compound; system; method; remark; result
F-terminated amorphous SiO₂ (4.1 F nm⁻²); Al atom (bonded to 2 C and Cl, and to F of the surface) of intact adsorbed AlMe2Cl, adsorption density 0.69 nm⁻²; r²SCAN ΔSCF on r²SCAN+rVV10 geometries; "its lab check passed, but had no case like this; one small patch, and a learned potential made the glass; the surface is metastable, as it has a lower form; its calibration, in a metal, may not carry over; at best metastable, as a reacted form is lower"; E_B(Al 2p3/2) (adsorbate-free surface E_vac = 0, calibrated to one experimental line) 79.60 eV
hydroxylated α-Al₂O₃(0001) (5.1 terminal OH/nm², 5.1 bridging OH/nm²); "surface Al atom (bonded to 4 O, and to O of the adsorbate; 1.6 Å below the adsorbate-free surface's top heavy atom) beside intact adsorbed MeOH, adsorption density 0.73 nm⁻²"; r²SCAN ΔSCF on r²SCAN+rVV10 geometries; "its calibration, in a metal, may not carry over; a bond of the surface opens"; E_B(Al 2p3/2) (adsorbate-free surface E_vac = 0, calibrated to one experimental line) 80.52 eV
bare Al(111); "surface Al atom (bonded to 9 Al, and to F of the adsorbate; 0.3 Å above the adsorbate-free surface's top heavy atom; one of 3 alike) beside intact adsorbed MoF6, coverage 0.91 per nm²"; PBEsol ΔSCF on r²SCAN+rVV10 geometries; "its lab check passed, but had no case like this; at best metastable, as a reacted form is lower"; "Al 2p3/2 binding energy (referenced to the Fermi level, calibrated to one measured line) 73.16 eV; Al 2p3/2 chemical shift referenced to the substrate's own Al 2p3/2 line 0.52 eV"
bare AlN(10-10); "surface Al atom (bonded to H and 3 N; level with the adsorbate-free surface's top heavy atom) beside intact adsorbed SiHCl3, coverage 1.08 per nm²"; PBEsol ΔSCF on r²SCAN+rVV10 geometries; "its lab check passed, but had no case like this; partly dissociated, with a bond stretched by over 18%; its calibration, in a metal, may not carry over; at best metastable, as a reacted form is lower"; E_B(Al 2p3/2) (adsorbate-free surface E_vac = 0, calibrated to one experimental line) 78.58 eV